tetragonal AlTiN₂ in I4₁/amd, no. 141, Re at the Ti position, an ordered alloy by optB86b-vdW on r2SCAN geometries (remark: not checked against measurements) → heat of solution of rhenium (references: bulk Re and bulk Ti) 4.06 eV